TM predicts that chlorine-site fluorine (FCl) in triclinic LuWO4Cl (space group P-1, triclinic) (1-in-4 replacement) has a theoretical largest spacing between adjacent energy levels near the Fermi level of 3.546 eV and a theoretical HOMO-LUMO gap of 3.546 eV.

DFT (PBEsol) predicts that palladium-site cadmium (CdPd) (next to 6 Au and 6 Pd) in monoclinic Pd5Au6 (space group C2/m, monoclinic) (1-in-15 replacement) has a substitution energy E_sub of -0.91 eV.